tetragonal W2Ir9Pt (space group P4/mmm) by r2SCAN+SOC => density of states within about 0.4 eV of the Fermi level 0.626 states/eV per atom
(1 1 0) tetragonal HfZrSi2 surface (space group P4/mmm), 13.3-Å-thick slab by PET-OMAD-S (machine-learned potential) => surface energy 1.22 J/m²
VCo3 (space group Pm-3m), W substituting for V, 1 in 8 by DFT-PBEsol => density of states within about 0.4 eV of the Fermi level 0.971 states/eV per atom
tetragonal BaPdSnSi2 (space group I4mm), neutral silicon antisite on the tin site (Si_Sn), 25-atom supercell, referenced to the pure elements by DFT-PBEsol => formation energy -0.09 eV